DFT-HSE06 predicts that Cd_In in BaCu2In [R-3m, #166] (on 1 of 8 sublattice sites) has a substitution energy of 0.45 eV.